First-principles data

Q: What does GGA-PBE give for orthorhombic Ru4Rh2CoNiAl8 (Cmmm, no. 65) (remark: doubtful: it includes the strain energy of another functional's geometry)?
A: The formation energy per atom is -0.75 eV/atom.

Task: estimate the PET-OMAD-S+D3(BJ) (machine-learned potential) result for monoclinic ordered In0.5Al0.5S0.375Se0.625 (Pm, no. 6).
Answer: formation energy per atom -0.58 eV/atom